Calculated properties

[DFT-r2SCAN] Al8NiZr2 (space group P4/mmm, no. 123), neutral vacant Al site (site 2 of 3), supercell of 33 atoms: D(E) averaged from about 0.4 eV below to about 0.4 eV above EF = 0.323 states/eV per atom
[PBEsol+SOC] α-cadmium diphosphide, Cd-site Ti, 1 in every 8 substituted: cell spin magnetic moment = 2 μ_B, max. atomic spin moment ms = 1.312 μ_B, largest single-atom μ_orb (magnitude) = 0.030 μ_B
[DFT-r2SCAN] PtY6Zn5 (space group Cmmm, no. 65), (010) facet, t_film = 14.9 Å: specific surface energy = 1.2 J/m²
[DFT-HSE06] HfMoZnZr (space group P4mm, no. 99), (110) facet, t_film = 9.5 Å: D(E) averaged from about 0.2 eV below to about 0.2 eV above EF = 0.754 states/eV per atom
[LDA (VWN)] AuBaCu2Pt2 (space group Cccm, no. 66): D(E) averaged from about 0.4 eV below to about 0.4 eV above EF = 0.429 states/eV per atom
[DFT-PBEsol] GeSi3 (space group Pmmn), neutral Si-on-Ge antisite, 32-atom cell, Si-rich: formation energy E_f = 0.0 eV
[DFT-HSE06] BaGe4Pd4 (space group I4/m, no. 87), (001) facet, t_film = 4.8 Å: valence band maximum below the vacuum level = 4.9 eV
[DFT-HSE06] As2Ga5P2Sb (space group C2, no. 5): calculated band gap = 1.7 eV
[BLYP+D3] ordered Mg0.5Cd0.5Se (space group Pmc2_1, no. 26), neutral vacant Se site (site 1 of 2), 32-atom supercell, elemental reference states (remark: doubtful: it includes the strain energy of another functional's geometry): formation energy E_f = 3.2 eV
[mBJ] AlIn5Sb6 (space group P31m, no. 157): conduction-band effective mass = 0.04 mₑ
[r2SCAN+D3(BJ)-ATM+SOC] Al5Rh2 (space group P6_3/mmc, no. 194) (remark: doubtful: it includes the strain energy of another functional's geometry): enthalpy of formation = -0.8 eV/atom
[mBEEF] Au5In (space group P4/mmm, no. 123), Au-site Ag (next to 9 Au and 1 In), 1 in every 20 substituted: D(E) averaged from about 0.4 eV below to about 0.4 eV above EF = 0.322 states/eV per atom